First-principles data

clean m-HfO2(-111), surface Hf atom (bonded to 6 O; 1.4 Å below the surface's top heavy atom; one of 9 alike) | PBEsol ΔSCF on r²SCAN+rVV10 geometries (remark: its lab check passed, but had no case like this; its calibration, in a metal, may not carry over; less sure for a transition metal in a compound) | vacuum-referenced Hf 4f7/2 core-level binding energy calibrated against one experimental peak 21.35 eV